Computed values

clean Cu(111) surface, reaction CoCp(CO)2 → Co(CO)2* + C5H5* (CoCp(CO)2 = dicarbonyl(cyclopentadienyl)cobalt) at a full inhibitor layer of aniline (bound by aniline → C6H6N* + ½ H2; 5.4 per nm²), less one molecule per cell,, lateral cell area 1.48 nm², under 10 Pa of gas by transition-state theory on optB88-vdW//r2SCAN+rVV10 (remark: not checked against measurements; from a constrained structure, not a true saddle; the inhibitors move aside, over an unknown barrier; with estimated vibrations) => log10 of the surface reaction rate constant relative to the adsorbed state, k in s⁻¹, T = 250 °C -19.5
amorphous HfO2 with 6.7 OH per nm², reaction O-H* + HfCpCl3 → O-HfCl3* + CpH (HfCpCl3 = trichloro(cyclopentadienyl)hafnium) at a full inhibitor layer of aniline (bound by aniline + OH* → C6H6N* + H2O; 4.2 per nm²), less one molecule per cell,, 1.19 nm² cell, gas at 10 Pa by transition-state theory on ωB97M-V//r2SCAN+rVV10 (remark: not checked against measurements; one patch of a glass that a learned potential made; with estimated vibrations) => log10 of the surface reaction rate constant relative to the adsorbed state, k in s⁻¹, T = 250 °C -1.5